Simulation summary

At the r2SCAN+rVV10 level, the etch step *ReF3 + *F → ReF4(g) (the Re is an adatom, and takes F from the terrace) on Re(0001) with a terrace F density of 8.6 per nm² (1.05 nm² slab cell) shows a r(Re-F) at the TS, bond formed of 2.28 Å, a r(Re-F) at the TS, bond broken of 2.91 Å and a lower bound on the imaginary frequency of the transition state of 146 cm-1.